DFT results

We ran DFT (PBEsol) on FeCo5Al4 [P4/mmm] (at 15 GPa) and found that its V/N is 10.5 Å^3/atom.
We ran r2SCAN meta-GGA on MgHfPtZn [P42/mmc] (+2.4% biaxial strain in the (001) plane) and found that its V/N is 17.2 Å^3/atom.